Simulation summary

## Ba$_{2}$SrWO$_{6}$ (I4/m)
r²SCAN results
first-order pressure coefficient of the electronic gap: 13.2 meV/GPa
calculated derivative of the band gap with respect to ln V: -1.49 eV
calculated dE_g^dir/d ln V: -2.30 eV
B: 113 GPa

## CdAu2F12 (C2/c)
r²SCAN results
volumetric mass density: 5.57 g/cm³

## EuYb2SbBr3 (P4/mmm), 151Eu Mössbauer spectrum
r2SCAN+rVV10 results
δ(Eu) relative to EuF$_{3}$: -11.8 mm/s
e²qQ for Eu: -21.08 mm/s
V$_{zz}$ at the Eu nucleus: -16.8 ×10²¹ V/m²
(V$_{xx}$ − V$_{yy}$)/V$_{zz}$ at the Eu site: 0.00

## thorium tritelluride (P2$_{1}$/m)
r2SCAN+rVV10 results
CB effective mass m$_{n}$* within the layers: 0.23 m₀
electron effective mass for density of states calculations: 1.2 m₀
electron effective density of states (Nc) at 300 K: 3.4e+19 per cm³
energy separation between the two lowest conduction bands: 0.19 eV
hole effective mass m$_{h}$*: 1.2 m₀
in-plane m$_{h}$*: 1.1 m₀